SnPb3MgTe5 (R3m)
functional: B3LYP
atomic volume: 35 Å³ per atom

AlAuIrZr (F-43m)
functional: SevenNet-l3i5 (machine-learned potential)
atomic volume: 17 Å³ per atom

NiNbSi (P4/nmm)
functional: rMS-RPBEl
atomic volume: 13 Å³ per atom

ordered Mg0.5Zn0.25Cd0.25Te (Pm)
functional: r2SCAN
atomic volume: 33 Å³ per atom

PtTi2S4Se2 (P3m1)
functional: r2SCAN+D3(BJ)
atomic volume: 20 Å³ per atom

V3Ta2Ge (R-3m)
functional: PBEsol
atomic volume: 15 Å³ per atom

ordered Ta0.5Nb0.5Mo4 (Cmmm), +2% biaxial strain in the (001) plane
functional: HSE06
atomic volume: 16 Å³ per atom

ordered Hg0.25Cd0.75S (R3m)
functional: PET-MAD-S 1.6+D3(BJ) (machine-learned potential)
atomic volume: 25 Å³ per atom

Al4NP2As (P-4m2)
functional: r2SCAN
atomic volume: 18 Å³ per atom

BiLiK2 (Cmcm)
functional: HSE06
atomic volume: 38 Å³ per atom

FeTa5 (P4/mmm), +1.2% biaxial strain in the (100) plane
functional: HSEsol
atomic volume: 17 Å³ per atom

InAlSb2 (P-4m2), +0.8% biaxial strain in the (001) plane
functional: r2SCAN
atomic volume: 32 Å³ per atom

AlNiCuMg (F-43m)
functional: PET-OMat-S (machine-learned potential)
atomic volume: 13 Å³ per atom

Ga5In3P8 (P3m1)
functional: PBEsol
atomic volume: 22 Å³ per atom

AuPd2V (P4/mmm), -1.5% uniaxial strain along [100]
functional: SevenNet-0 (machine-learned potential)
atomic volume: 15 Å³ per atom

CuAgCaSi2 (I-4m2), at 3 GPa
functional: PET-MAD-S 1.6 (machine-learned potential)
atomic volume: 17 Å³ per atom